vdW-DF3-opt2 run on HfRuGe (space group Pnma) (remark: doubtful: it includes the strain energy of another functional's geometry) finished: energy of formation = -0.70 eV/atom
r2SCAN run on Ba6SnGeO2 (space group P4/mmm), 1 + 1 superlattice finished: calculated band gap = 0.00 eV
MACE-MPA-0 (machine-learned potential) run on Ru2BC (space group P-6m2), 2 + 2 superlattice finished: energy of formation = 0.12 eV/atom
r2SCAN run on CaZnBiH (space group P3m1) finished: mean electron mass = 0.22 m_e